First-principles data

Formula & Symmetry & Case & Method & Remark & Surface energy γ [J/m²] \\
\hline
spinel MgAl2S4 & - & (100) slab & DFT (r2SCAN) & - & 0.50 \\
K4ZnGa12P10 & I-43m, no. 217 & (321) slab & DFT (r2SCAN) & may be polar & 0.82 \\
PdAgAu2 & P4/mmm, no. 123 & (111) slab & DFT (r2SCAN) & - & 1.05 \\
YZnSn & P63/mmc, no. 194 & (10-14) slab & DFT (r2SCAN) & - & 1.04 \\
Tl2MgTe2 & R-3m, no. 166 & (10-14) slab & r2SCAN+rVV10 & perhaps lowered by a distortion & 0.31 \\
CoZn & C2221, no. 20 & (110) slab & DFT (r2SCAN) & - & 1.72 \\
Sr2LaO3 & Immm, no. 71 & (150) slab & DFT (r2SCAN) & - & 0.57 \\
CuBe2BS4 & Pnma, no. 62 & (010) slab & r2SCAN+rVV10 & - & 0.60 \\
LaAgTi2O6 & Pc, no. 7 & (11-2) slab & DFT (r2SCAN) & - & 1.13 \\
(SF3)(BF4) & P21/m & (001) surface & r2SCAN+rVV10 & - & 0.10 \\
BaAg9 & C2/m, no. 12 & (201) slab & DFT (PBEsol) & - & 0.76 \\
Al6TeO12 & P-1 & (102) surface & DFT (r2SCAN) & - & 1.32 \\
LaHfZr4GeNbO16 & P21, no. 4 & (12-2) slab & DFT (r2SCAN) & - & 1.28 \\
CsGe2Br5 & P1 & (10-1) surface & r2SCAN+rVV10 & - & 0.21 \\
Cs2NaLiHfO4 & P-1 & (010) surface & DFT (r2SCAN) & - & 0.29 \\
Pt2TiO6 & P-31m, no. 162 & (10-11) slab & r2SCAN+U & - & 1.58 \\
BaSr7Ga4Nb4O24 & P-4 & (110) surface & DFT (r2SCAN) & - & 1.27 \\
Mg2BeN2 & I4/mmm & (100) surface & DFT (r2SCAN) & - & 0.99 \\
PbNi2V2O8 & I41cd & (100) surface & r2SCAN+U & - & 0.84 \\
TlHg2Cl5 & P21/m, no. 11 & (013) slab & r2SCAN+rVV10 & perhaps lowered by a distortion & 0.23 \\
Ga2SiPo & I-42d, no. 122 & (102) slab & r2SCAN+rVV10 & - & 0.78 \\
Cr4C3N & Fmm2, no. 42 & (111) slab, NSP calculation & DFT (r2SCAN) & - & 3.45 \\
LiGa3SnP4 & P3m1, no. 156 & (0001) slab & r2SCAN+rVV10 & - & 0.43 \\
Cu2In9O2N6 & I-4m2, no. 119 & (105) slab & DFT (r2SCAN) & - & 1.04 \\